When trigonal Al2Ga2PN3 [P3m1, No. 156] is calculated with PET-MAD-S 1.6 (machine-learned potential), the elastic stiffness constant C44 is 71.62 GPa, the ν_H is 0.286, the Vickers hardness (empirical model) is 11.46 GPa, the longitudinal acoustic velocity (polycrystalline average) is 7.691 km/s, the isotropic aggregate V_S is 4.210 km/s and the Debye temperature Θ_D from the average sound velocity is 595.6 K.
When tetragonal CoZnB [P4/nmm, No. 129] is calculated with PET-OMat-S (machine-learned potential), the elastic stiffness constant C44 is 55.56 GPa, the ν_H is 0.309, the longitudinal acoustic velocity (polycrystalline average) is 5.964 km/s, the isotropic aggregate V_S is 3.137 km/s and the Debye temperature Θ_D from the average sound velocity is 477.0 K.
When tetragonal Rh2TaMg [P4/mmm, No. 123] is calculated with PET-OMAD-S (machine-learned potential), the elastic stiffness constant C44 is 89.15 GPa, the ν_H is 0.299, the longitudinal acoustic velocity (polycrystalline average) is 4.433 km/s, the isotropic aggregate V_S is 2.373 km/s and the Debye temperature Θ_D from the average sound velocity is 318.1 K.
When Hg2Zn3S5 [R3m] is calculated with PET-MAD-S 1.6 (machine-learned potential), the elastic stiffness constant C44 is 18.78 GPa, the ν_H is 0.346, the longitudinal acoustic velocity (polycrystalline average) is 4.091 km/s, the isotropic aggregate V_S is 1.986 km/s and the Debye temperature Θ_D from the average sound velocity is 237.1 K.
When KIBr2 [P63/mmc] is calculated with BEEF-vdW, the elastic stiffness constant C44 is -0.53 GPa.
We ran MACE-MPA-0 (machine-learned potential) on tetragonal ZrSc2MgN4 [I-42m, No. 121] and found that its elastic stiffness constant C44 is 63.79 GPa, its ν_H is 0.339, its longitudinal acoustic velocity (polycrystalline average) is 7.098 km/s, its isotropic aggregate V_S is 3.505 km/s and its Debye temperature Θ_D from the average sound velocity is 477.7 K.
When rhombohedral Al4P2AsSb [R3m, No. 160] is calculated with PET-OMat-S (machine-learned potential), the elastic stiffness constant C44 is 30.89 GPa, the ν_H is 0.273, the Vickers hardness (empirical model) is 5.343 GPa, the longitudinal acoustic velocity (polycrystalline average) is 5.932 km/s, the isotropic aggregate V_S is 3.315 km/s and the Debye temperature Θ_D from the average sound velocity is 382.9 K.
When tetragonal Ga4InP5 [I-4m2, No. 119] is calculated with SevenNet-l3i5 (machine-learned potential), the elastic stiffness constant C44 is 45.29 GPa, the ν_H is 0.269, the Vickers hardness (empirical model) is 5.553 GPa, the longitudinal acoustic velocity (polycrystalline average) is 5.291 km/s, the isotropic aggregate V_S is 2.974 km/s and the Debye temperature Θ_D from the average sound velocity is 352.1 K.
We ran SevenNet-l3i5 (machine-learned potential) on trigonal SrLi2O2 [P-3m1, No. 164] and found that its elastic stiffness constant C44 is 53.69 GPa, its ν_H is 0.228, its longitudinal acoustic velocity (polycrystalline average) is 6.136 km/s, its isotropic aggregate V_S is 3.644 km/s and its Debye temperature Θ_D from the average sound velocity is 519.4 K.
When tetragonal BAl4N2As3 [I-4m2, No. 119] is calculated with PET-OMAD-S (machine-learned potential), the elastic stiffness constant C44 is 85.53 GPa, the ν_H is 0.296, the Vickers hardness (empirical model) is 8.153 GPa, the longitudinal acoustic velocity (polycrystalline average) is 6.799 km/s, the isotropic aggregate V_S is 3.659 km/s and the Debye temperature Θ_D from the average sound velocity is 489.9 K.
When ScPd2Zn2 [P-3m1] is calculated with PET-OMAD-S (machine-learned potential) (remark: doubtful: the cell is unstable against strain in DFT), the elastic stiffness constant C44 is 0.98 GPa and the ν_H is 0.433.
When tetragonal Ga7P2As2Sb3 [I-4m2, No. 119] is calculated with PET-MAD-S 1.6 (machine-learned potential), the elastic stiffness constant C44 is 48.67 GPa, the ν_H is 0.239, the Vickers hardness (empirical model) is 5.757 GPa, the longitudinal acoustic velocity (polycrystalline average) is 4.641 km/s, the isotropic aggregate V_S is 2.719 km/s and the Debye temperature Θ_D from the average sound velocity is 309.0 K.
We ran PET-OMAD-S (machine-learned potential) on tetragonal AuCa2SrN [P4/mmm, No. 123] and found that its elastic stiffness constant C44 is 20.95 GPa, its ν_H is 0.267, its longitudinal acoustic velocity (polycrystalline average) is 4.072 km/s, its isotropic aggregate V_S is 2.298 km/s and its Debye temperature Θ_D from the average sound velocity is 266.6 K.
When hexagonal AgYAs [P-6m2, No. 187] is calculated with PET-OMat-S (machine-learned potential), the elastic stiffness constant C44 is 37.09 GPa, the ν_H is 0.343, the longitudinal acoustic velocity (polycrystalline average) is 4.074 km/s, the isotropic aggregate V_S is 1.991 km/s and the Debye temperature Θ_D from the average sound velocity is 238.6 K.
We ran PBEsol on cubic GaCuNiRu [F-43m, No. 216] and found that its elastic stiffness constant C44 is 121.2 GPa, its direction-averaged Drude plasma frequency is 4.729 eV, its orientationally averaged ρλ figure of merit is 6.937 10⁻¹⁶ Ω m² and its ν_H is 0.359.
We ran PET-OMat-S+D3(BJ) (machine-learned potential) on rhombohedral KSbSe2 [R-3m, No. 166] and found that its elastic stiffness constant C44 is 26.71 GPa, its ν_H is 0.259, its longitudinal acoustic velocity (polycrystalline average) is 3.817 km/s, its isotropic aggregate V_S is 2.177 km/s and its Debye temperature Θ_D from the average sound velocity is 235.6 K.
When hexagonal HfYB4 [P6/mmm, No. 191] is calculated with PET-OMat-S (machine-learned potential), the elastic stiffness constant C44 is 208.7 GPa, the ν_H is 0.122, the longitudinal acoustic velocity (polycrystalline average) is 7.659 km/s, the isotropic aggregate V_S is 5.026 km/s and the Debye temperature Θ_D from the average sound velocity is 738.7 K.
We ran PET-OMAD-S (machine-learned potential) on rhombohedral Ta4Ti [R-3m, No. 166] and found that its elastic stiffness constant C44 is 22.23 GPa, its ν_H is 0.424, its longitudinal acoustic velocity (polycrystalline average) is 3.634 km/s, its isotropic aggregate V_S is 1.319 km/s and its Debye temperature Θ_D from the average sound velocity is 172.2 K.
When hexagonal Hg2Ca2SiGe [P-6m2, No. 187] is calculated with PET-OMAD-S (machine-learned potential), the elastic stiffness constant C44 is 28.07 GPa, the ν_H is 0.242, the longitudinal acoustic velocity (polycrystalline average) is 3.646 km/s, the isotropic aggregate V_S is 2.127 km/s and the Debye temperature Θ_D from the average sound velocity is 247.3 K.
We ran PBEsol on trigonal Cd6S3SeTe2 [P3m1, No. 156] and found that its elastic stiffness constant C44 is 12.84 GPa, its ν_H is 0.364, its longitudinal acoustic velocity (polycrystalline average) is 3.611 km/s, its isotropic aggregate V_S is 1.668 km/s and its Debye temperature Θ_D from the average sound velocity is 183.7 K.
We ran PET-OMAD-S (machine-learned potential) on trigonal GaBP2 [P3m1, No. 156] and found that its elastic stiffness constant C44 is 60.18 GPa, its ν_H is 0.240, its Vickers hardness (empirical model) is 10.09 GPa, its longitudinal acoustic velocity (polycrystalline average) is 7.160 km/s, its isotropic aggregate V_S is 4.186 km/s and its Debye temperature Θ_D from the average sound velocity is 554.1 K.
When Y3Co2Zn [P4/mmm] is calculated with MACE-MPA-0 (machine-learned potential), the elastic stiffness constant C44 is 35.34 GPa, the ν_H is 0.290, the longitudinal acoustic velocity (polycrystalline average) is 4.569 km/s, the isotropic aggregate V_S is 2.484 km/s and the Debye temperature Θ_D from the average sound velocity is 302.9 K.
When rhombohedral Pb4SSe2Te [R3m, No. 160] is calculated with PET-OMat-S (machine-learned potential), the elastic stiffness constant C44 is 35.22 GPa, the ν_H is 0.281, the longitudinal acoustic velocity (polycrystalline average) is 3.045 km/s, the isotropic aggregate V_S is 1.680 km/s and the Debye temperature Θ_D from the average sound velocity is 178.3 K.
When tetragonal ZnMg6O7 [I4/mmm, No. 139] is calculated with PET-OMAD-S (machine-learned potential), the elastic stiffness constant C44 is 140.0 GPa, the ν_H is 0.214, the longitudinal acoustic velocity (polycrystalline average) is 8.957 km/s, the isotropic aggregate V_S is 5.400 km/s and the Debye temperature Θ_D from the average sound velocity is 841.3 K.